Simulation summary

Task: estimate the DFT-HSE06 result for chalcopyrite BCuSe₂ (+1% biaxial strain in the (100) plane).
Answer: lattice parameter c 9.674 angstrom, crystal density 5.629 g/cm³, average distance from each atom to its closest neighbor 2.166 angstrom, smallest first-neighbour distance of boron 2.082 angstrom, distance from boron to the furthest atom in its first coordination sphere 2.089 angstrom and out-of-plane strain ε⊥ for the (100) orientation -0.944 %

Task: estimate the DFT-PBEsol result for Pu₃Si₂ (P4/mbm) (remark: doubtful).
Answer: lattice parameter c 4.025 angstrom
In experiments on it, a = 7.506, c = 4.064 Å (tetragonal).